Computed values

When Bi2OClF3 (P-1) is calculated with r²SCAN+rVV10, the total magnetic moment per atom is 0.00 μ_B/atom.

We ran GGA-PBE on UBi (Pm-3m) and found that its total magnetic moment per atom is 1.49 μ_B/atom.

We ran GGA-PBE on KCuZrSe3 (Cmcm) and found that its total magnetic moment per atom is 0.00 μ_B/atom.

We ran r²SCAN on Eu2ReH7 (Fmm2) and found that its total magnetic moment per atom is 1.40 μ_B/atom.

When Fe(OH)3 (Pm) is calculated with r²SCAN+rVV10, the total magnetic moment per atom is 0.00 μ_B/atom.

We ran r²SCAN on Ce6CoSi3 (Immm) and found that its total magnetic moment per atom is 0.51 μ_B/atom.

When Zr2TiVO8 (I-42m) is calculated with r²SCAN, the total magnetic moment per atom is 0.08 μ_B/atom.

When Sc2Ni3Al4Si6 (I4/mmm) is calculated with r²SCAN, the total magnetic moment per atom is 0.00 μ_B/atom.

We ran r²SCAN on NaCr2O3 (R-3m) and found that its total magnetic moment per atom is 0.00 μ_B/atom.

We ran r²SCAN+rVV10 on Na6SbOI (F-43m) and found that its total magnetic moment per atom is 0.00 μ_B/atom.

When Tb2S3 (R-3c) is calculated with r²SCAN (remark: 4f moments left out), the total magnetic moment per atom is 0.00 μ_B/atom.

We ran GGA-PBE on UMg2Au2 (I4/mmm) and found that its total magnetic moment per atom is 0.00 μ_B/atom.